Computed values

We ran transition-state theory on HSE06-D3(BJ)//r²SCAN+rVV10 (no better than guessing on published processes) on the initial uptake of tricarbonyl(trimethylenemethane)ruthenium after the inhibitor (dimethylamino)trimethylsilane (100 Pa; a layer with a one-molecule gap in each cell wherever it stays) on native tungsten oxide, modeled as amorphous WO3 with 4.1 OH groups per nm², relative to amorphous SiO2 with 4.1 OH groups per nm² (precursor pressure at the surface 10 Pa) (remark: r2SCAN+rVV10 missed its lab check on sticking probabilities; first steps on ideal surfaces, not a film's selectivity; one patch of a glass that a learned potential made; the limits are for a further step that takes 1 s or no time; the reference surface relaxed to a lower form; the slab has a lower form; this approach missed its lab check on selectivity; uptake on SiO2 is rough; uptake on oxidised W is rough) and found that its lower limit of log10 of the uptake rate on oxidised W over that on SiO2 (250 °C) is 3.1 and its upper limit of log10 of the uptake rate on oxidised W over that on SiO2 (250 °C) is 4.6.